With r²SCAN+rVV10, we obtain for a surface Ga atom (bonded to 4 O, and to O of the adsorbate; 2.2 Å below the adsorbate-free surface's top heavy atom) beside intact adsorbed RuO4 on clean a-InGaZnO4 slab (coverage 0.86 per nm²) (remark: one small patch, and a learned potential made the glass) a shortest bond length Ga-O of 1.82 Å, a longest bond length Ga-O of 1.93 Å and a bond length Ga-O (to the adsorbate) of 2.24 Å.